Compound	System	Method	Remark	Mean ICOHP per O–Pt bond, added O with 3 Pt neighbours [eV]	⟨ICOBI⟩(O–Pt), added O, CN_Pt = 3
initially clean Pt(111) after adsorption of 7.5 O atoms per nm²	0.80 nm² cell	r²SCAN+rVV10	a rebuilt layer, which a real surface needn't reach; from a provisional projection; r2SCAN+rVV10's magnetism here may be an artefact	-3.43	0.44